Computed values

the reaction RhH(PF3)* → RhH* + PF3* on Al/Rh-terminated RhAl(110) was studied in rev-vdW-DF2 (remark: the barrier may be too low, as DFT didn't follow the whole path; an earlier saddle may be higher), where its dTS(Rh-F), breaking bond equals 3.44 Å, its absolute value of the transition-state imaginary frequency, frozen slab equals 24 cm-1, its transition-state net Bader charge of the adsorbate equals -0.72 e and its ZPE correction to the forward barrier equals -0.03 eV.